DFT results

cubic BaSrZnWO₆ (F-43m, no. 216)
functional: r2SCAN meta-GGA
remark: doubtful: the cell and its end members may not have kept one structure
energy of mixing from Sr2ZnWO6 and Ba2ZnWO6 in the Fm-3m structure: 6.246 meV/atom